Computed values

| compound | space group | method | result |
|---|---|---|---|
| Li3Ti3Ir3SnSi2 | Imm2 | AM05 | energy of mixing from LiTiIrSn and LiTiIrSi in the F-43m structure 12.67 meV/atom |
| Hf3NbN4 | No. 47 | DFT (r2SCAN) | density of states within about 0.2 eV of the Fermi level 0.314 states/eV per atom |